barium tantalum sulfide BaTaS3, (10-10) thin film, about 12 Å thick, with Te for the outermost S | r2SCAN meta-GGA (remark: doubtful) | DOS within ~0.2 eV of E_F: 0.211 states/eV per atom
AuBi2 in Fm-3m, (111) surface, 16.4 Å film | PW91 (remark: doubtful) | DOS within ~0.2 eV of E_F: 0.476 states/eV per atom